B2 TiRh by PET-OMat-S (machine-learned potential) (remark: doubtful: the cell is unstable against strain in DFT) -> elastic stiffness constant C11 107.0 GPa, elastic stiffness constant C12 215.7 GPa, elastic stiffness constant C44 49.93 GPa